[r²SCAN+rVV10] Be₆Te₄I₃Br in I4̄2d, No. 122: magnetic moment per atom = 0.0 Bohr magnetons per atom
[PBEsol] CH₃-terminated Si(111) at a strain of +2.5%: grafting energy E_graft = 0.382 eV per site
[PBE] CrBe in P4/mmm: volume = 10 Å3/atom
[VASP (PBEsol)] WSe₂ (dopant: Nb, doping density: 10^20.65/cm³, growth: 1100 °C at anion share 0.5): log10 of the free hole concentration p in cm⁻³ = 20.65, acceptor level measured from the valence-band edge = 0.0789 eV, log10 of the solid solubility limit in atoms/cm³ = 21.23, supersaturation expressed as a chemical potential difference = -0.415 eV